Crystal & Symmetry & Functional & Remark & Unit-cell parameter a [Å] & b [Å] & c-axis lattice parameter [Å] \\
\hline
CdHg2Se3 & F222, #22 & r2SCAN & doubtful: the k-mesh, or the interpolation on it, may be too coarse & 2.822 & 7.928 & 25.65 \\